At the r2SCAN+rVV10 level, the reaction O-H* + Zr(NMe2)4 → O-Zr(NMe2)3* + HNMe2 (first ligand exchange) on wurtzite ZnO(10$\bar{1}$0) with a hydroxylated surface: terminal OH 3.0 nm⁻², bridging OH 3.0 nm⁻², H$_2$O 3.0 nm⁻² (slab model with a 1.34 nm² lateral cell) (remark: this method missed its lab check on barriers; a barrierless path may exist; a higher saddle may lie on the way; a lower path may exist; the saddle covers only a later part of the step; the saddle covers only part of the step) shows a barrier for the back reaction of the adsorbed products of 0.31 eV.